Simulation summary

trigonal NbRh$_2$Cu$_3$Al$_2$ (P3m1)
functional: PBEsol
density of electronic states g(E) within roughly 0.2 eV on either side of the Fermi level: 0.506 states/eV per atom

tetragonal Mn$_7$Fe (I4/mmm)
functional: r2SCAN
density of electronic states g(E) within roughly 0.2 eV on either side of the Fermi level: 0.877 states/eV per atom
spin polarization near the Fermi level: -3.99 %
largest atomic spin magnetic moment: 2.504 μB

YSc2S3 (P-3m1), -2% uniaxial strain along [11-20]
functional: mTASK
density of electronic states g(E) within roughly 0.2 eV on either side of the Fermi level: 0.432 states/eV per atom

cubic V$_2$CoMg (F$\bar{4}$3m)
functional: LDA
density of electronic states g(E) within roughly 0.2 eV on either side of the Fermi level: 0.779 states/eV per atom
⟨v$_F$⟩: 1.735 10⁵ m/s
spin polarization near the Fermi level: -22.97 %
largest atomic spin magnetic moment: 1.613 μB

LaPtAuIn2 (P4/nmm)
functional: r2SCAN
density of electronic states g(E) within roughly 0.2 eV on either side of the Fermi level: 0.599 states/eV per atom

UNiP2 (P4/nmm), +1.5% biaxial strain in the (001) plane
functional: PBEsol
density of electronic states g(E) within roughly 0.2 eV on either side of the Fermi level: 1.245 states/eV per atom
spin polarization near the Fermi level: 64.12 %
largest atomic spin magnetic moment: 0.987 μB
ΔE vs. the undeformed cell: 4.324 meV atom⁻¹
average in-plane normal stress (+ tensile, − compressive): 3.046 GPa

Pt3Al (Pm-3m), -1.6% biaxial strain in the (110) plane
functional: LDA
density of electronic states g(E) within roughly 0.2 eV on either side of the Fermi level: 0.651 states/eV per atom
⟨v$_F$⟩: 3.901 10⁵ m/s
ΔE vs. the undeformed cell: 10.64 meV atom⁻¹
average in-plane normal stress (+ tensile, − compressive): -7.423 GPa

cubic RhIn$_2$ (Fm$\bar{3}$m)
functional: PBEsol
density of electronic states g(E) within roughly 0.2 eV on either side of the Fermi level: 0.514 states/eV per atom
⟨v$_F$⟩: 8.492 10⁵ m/s
shear modulus (VRH average): 31.54 GPa
aggregate Young's modulus Y (VRH): 86.26 GPa
c$_{11}$: 150.0 GPa
c$_{12}$: 87.55 GPa

Pd5NiGe4 (Pm), +1.5% uniaxial strain along [100], other dimensions held
functional: r2SCAN
density of electronic states g(E) within roughly 0.2 eV on either side of the Fermi level: 0.198 states/eV per atom
ΔE vs. the undeformed cell: 2.039 meV atom⁻¹
tension-positive uniaxial stress: 2.662 GPa

orthorhombic V$_2$WSi$_6$ (C222), uniaxial [001] strain of +2%, laterally clamped
functional: PBEsol
density of electronic states g(E) within roughly 0.2 eV on either side of the Fermi level: 0.517 states/eV per atom
ΔE vs. the undeformed cell: 7.076 meV atom⁻¹
tension-positive uniaxial stress: 8.405 GPa

HfNi2As2 (I4/mmm)
functional: HSE06
density of electronic states g(E) within roughly 0.2 eV on either side of the Fermi level: 0.334 states/eV per atom

tetragonal K$_2$MnFCl$_4$ (P4/mmm)
functional: LDA
density of electronic states g(E) within roughly 0.2 eV on either side of the Fermi level: 0.273 states/eV per atom
spin polarization near the Fermi level: 100 %
largest atomic spin magnetic moment: 3.317 μB

tetragonal CrFe$_2$Al (P4/mmm)
functional: TPSS
density of electronic states g(E) within roughly 0.2 eV on either side of the Fermi level: 1.092 states/eV per atom
⟨v$_F$⟩: 1.970 10⁵ m/s

monoclinic Ru$_2$As$_3$N (Pm)
functional: r2SCAN
density of electronic states g(E) within roughly 0.2 eV on either side of the Fermi level: 0.156 states/eV per atom

cubic ErAuAg$_4$ (F$\bar{4}$3m)
functional: HSE06
remark: not the ground state
density of electronic states g(E) within roughly 0.2 eV on either side of the Fermi level: 1.525 states/eV per atom
spin polarization near the Fermi level: -69.23 %
largest atomic spin magnetic moment: 2.619 μB

tetragonal LaOs$_2$Zn$_2$C (P4/mmm)
functional: optB88-vdW
density of electronic states g(E) within roughly 0.2 eV on either side of the Fermi level: 0.564 states/eV per atom

rhombohedral TaNbRuCo$_3$ (R3m)
functional: r2SCAN
density of electronic states g(E) within roughly 0.2 eV on either side of the Fermi level: 0.974 states/eV per atom
spin polarization near the Fermi level: -12.42 %
largest atomic spin magnetic moment: 1.597 μB

tetragonal Sc$_2$Cu (I4/mmm)
functional: AM05
density of electronic states g(E) within roughly 0.2 eV on either side of the Fermi level: 1.491 states/eV per atom
⟨v$_F$⟩: 2.017 10⁵ m/s

L12 Ni$_3$Si, +3.6% shear deformation between [110] and [001]
functional: OFR2
density of electronic states g(E) within roughly 0.2 eV on either side of the Fermi level: 0.559 states/eV per atom
⟨v$_F$⟩: 1.533 10⁵ m/s
ΔE vs. the undeformed cell: 6.180 meV atom⁻¹
τ$_{shear}$: 5.294 GPa

tetragonal Rh$_8$Fe (I4/mmm), under an applied pressure of 4 GPa
functional: r2SCAN
density of electronic states g(E) within roughly 0.2 eV on either side of the Fermi level: 1.212 states/eV per atom
spin polarization near the Fermi level: 19.87 %
largest atomic spin magnetic moment: 3.194 μB

SrAs (C2/m)
functional: r2SCAN
remark: doubtful: the average over energy may be far from the value at the Fermi level itself, and can even change the other way
density of electronic states g(E) within roughly 0.2 eV on either side of the Fermi level: 0.551 states/eV per atom

trigonal Ru$_2$Pt$_7$ (P$\bar{3}$1m)
functional: LDA (VWN)
density of electronic states g(E) within roughly 0.2 eV on either side of the Fermi level: 1.456 states/eV per atom

monoclinic NbSn$_2$Se$_2$S$_4$ (C2/m), (001) biaxial strain, ε = -1.5%
functional: r²SCAN+D3(BJ)
density of electronic states g(E) within roughly 0.2 eV on either side of the Fermi level: 0.216 states/eV per atom
ΔE vs. the undeformed cell: 3.103 meV atom⁻¹
average in-plane normal stress (+ tensile, − compressive): -1.502 GPa

cubic Lu$_3$PbC (Pm$\bar{3}$m)
functional: OFR2
density of electronic states g(E) within roughly 0.2 eV on either side of the Fermi level: 0.426 states/eV per atom